At the r2SCAN level, an O atom (bonded to 2 In, 1 Ga and 1 Zn at 1.87 to 2.43 Å) in low-density amorphous structure of InGaZnO<sub>4</sub> at 5.24 grams per cubic centimetre (undefected host, quenched structure no. 4) (remark: such values missed their lab check; a learned potential made the glass) shows a quadrupole coupling C_Q of ¹⁷O of -2.41 MHz and a field-gradient asymmetry η of 0.69.

At the transition-state theory on rev-vdW-DF2//r2SCAN+rVV10 level, the reaction C5H13O2Si* + H2O → C5H14O3Si + H* at a full inhibitor layer of trimethoxy(propyl)silane (bound by Si(nPr)(OMe)3 + H* → SiC5H13O2* + CH4O; 2.8 per nm²) on amorphous SiO<sub>2</sub> surface bearing 4.1 OH groups per nm² (A = 1.45 nm², P = 10 Pa) (remark: r2SCAN+rVV10 missed its lab check on layers' densities and losses; one patch of a glass that a learned potential made; the slab has a lower form) shows a Arrhenius activation energy of the reaction from the adsorbed state (250 °C) of 1.22 eV, a log10 of the rate constant of the reaction from the adsorbed state in s⁻¹ (250 °C) of -0.4, a log10 of the reverse rate constant in s⁻¹ (250 °C) of 5.1 and a log10 of the reaction probability per collision (250 °C) of -13.7.

At the LAK on r2SCAN geometries level, an In atom (bonded to 5 O and 1 H; to 6 O without the defect; 2.38 Å from the defect) at an O vacancy holding two H (charge 0; as two H on metals; the missing O was bonded to 3 In and 1 Zn; nearest metals In at 2.0 Å, In at 2.5 Å, Zn at 2.5 Å, In at 2.7 Å and In at 2.8 Å) in amorphous In-Ga-Zn oxide (In:Ga:Zn = 5:1:3) (remark: such values missed their lab check, which had only other elements; a learned potential made the glass; includes a lasting rearrangement of the glass) shows a quadrupole coupling C_Q of ¹¹⁵In of 259 MHz.

According to PBEsol ΔSCF on r2SCAN+rVV10 geometries, a C atom (in C9H9O3Ru; bonded to O and Ru) of the adsorbed product of the step Ru(dmbd)(CO)3 → C9H9O3Ru* + H* (Ru(dmbd)(CO)3 dissociates at a C-H bond of one of the diene's methyls; dmbd = 2,3-dimethylbutadiene) on Ru(0001) surface with a 1/4 ML p(2×2) oxygen adlayer in hcp hollow sites (coverage 0.99 × 10¹⁴ cm⁻²) (remark: not checked against measurements; the product may have lower forms) has a core-level C 1s binding-energy shift (relative to C bonded to O and Ru in gaseous Ru(dmbd)(CO)3, after adding the adsorbate-free surface's work function) of -0.94 eV.

According to r2SCAN+rVV10, a single Au atom on unsupported monolayer hexagonal BN with one B vacancy at 2% equibiaxial tensile strain (remark: not checked against measurements; assumes that the spin changes freely; leaving the opening costs more) has a barrier to pass through the sheet from where it lands of 0.77 eV.

According to RPBE ΔSCF on r2SCAN+rVV10 geometries, a surface Ru atom (bonded to 6 Al and 4 Ru, and to C and O of the adsorbate; 0.1 Å above the adsorbate-free surface's top heavy atom) beside intact adsorbed EtCOOH on clean RuAl(110) (coverage 1.00 × 10¹⁴ cm⁻²) (remark: its lab check passed, but had no case like this) has a core-level Ru 3d5/2 binding-energy shift (relative to the substrate's own line) of 0.46 eV.

At the rev-vdW-DF2//PBE0-D3(BJ) level, the gas-phase reaction CH3CHCHCCH → CH3CCCCH + H2 (remark: not checked against measurements) shows a reaction enthalpy at 298 K of 147.1 kJ/mol.

According to scalar-relativistic MP2, the Na + Si system (two neutral atoms in free space) (lowest electronic state found, relative to the separated-atom limit) (remark: not checked against measurements) has an interaction energy (0.1 Å apart) of 11450.7 eV, an interaction energy (0.125 Å apart) of 8042.3 eV, an interaction energy (0.15 Å apart) of 5943.5 eV, an interaction energy (0.2 Å apart) of 3535.5 eV, an interaction energy (0.25 Å apart) of 2234.7 eV and an interaction energy (0.3 Å apart) of 1479.4 eV.

At the HSE06 (relaxed in HSE06) level, V_O containing one H in amorphous In_4Ga_2Zn_3O_x (site-averaged) (remark: a learned potential made the glass; not checked against measurements; in r2SCAN it would probably ionise first at some sites) shows a lowest single-hop barrier (charge +1, from H on metal to a hydroxyl) of 1.21 eV and a lowest single-hop barrier (charge +1, H moves among the metals) of 1.77 eV.

At the transition-state theory on r2SCAN+rVV10 level, the reaction SiH2Cl2(g) → SiH2Cl* + Cl* (dissociative adsorption) at two neighbouring top atoms (bare Si and bare Si) on otherwise H-covered Si(111) (1.15 nm² cell) (remark: this method missed its lab check on barriers) shows a log10 of the rate constant of crossing the barrier in s⁻¹ (from the adsorbed state, 800 °C) of 11.2.

At the transition-state theory on ωB97M-V//r2SCAN+rVV10 level, the reaction O-[C6H11]* + Ru(EtCp)2 → O-Ru(EtCp)* + [C6H11]EtCp (Ru(EtCp)2 = bis(ethylcyclopentadienyl)ruthenium) at a full inhibitor layer of 3-hexyne (bound by hexyne + H* → C6H11*; 2.5 per nm²), less one molecule per cell, on amorphous HfO2 with 6.7 OH per nm² (1.19 nm² cell, gas at 10 Pa) (remark: not checked against measurements; crowded by its periodic images; one patch of a glass that a learned potential made; with estimated vibrations) shows a log10 of the rate constant of the reaction from the adsorbed state in s⁻¹ (250 °C) of -24.7.

At the r2SCAN + SOC + Boltzmann transport with a constant mean free path level, Sc3PbC (Pm-3m) (r2SCAN structure) (remark: the same calculation in r2SCAN missed its lab check) shows an apparent carrier density from the size of the mean Hall coefficient at 295 K of 1.45 ×10²² cm⁻³ and a Hall mobility at 295 K per nm of mean free path of 2.12 cm²/(V s).